| Formula | Symmetry | Case | Method | Remark | Result |
|---|---|---|---|---|---|
| VCr4Al | - | (101) film, about 8 Å thick, with W for the outermost Cr | DFT (PBEsol) | - | electron work function 4.06 eV |
| tetragonal Hf₅Fe₄Pd(1 0 1) surface | P4/mmm, #123 | 9.1 Å film | DFT (PBEsol) | - | surface formation energy 2.74 J/m^2 |
| tetragonal V₈Rh | I4/mmm, #139 | neutral vanadium-site vacancy (next to 2 Rh and 6 V), 27-atom cell, Rh-rich | rev-vdW-DF2 | doubtful: it includes the strain energy of another functional's geometry | E_f 2.71 eV |
| monoclinic ScSbSe₃ | P2₁/m, #11 | - | HSE06+D3 | - | calculated lowest direct band-gap energy E_dir 1.513 eV |
| hexagonal Na₃TeH | P6₃/mmc, #194 | sulfur substitutional on tellurium, 1 in 6 | PET-OMat-S (machine-learned potential) | - | substitution energy 0.16 eV |
| BaPd₂Sb₂ | - | (100)-oriented film, about 7 Å thick, with Pt for the outermost Pd | r2SCAN meta-GGA | - | electron work function 3.76 eV |
| orthorhombic Sr₂Cu₂Zn | Immm, #71 | - | HISS | - | D(E) averaged from about 0.2 eV below to about 0.2 eV above E_F 0.427 states/eV per atom |
| monoclinic RbKSe₅(0 1 0) surface | Cm, #8 | 16.8 Å film | HSE06 hybrid DFT | - | calculated lowest direct band-gap energy E_dir 1.721 eV |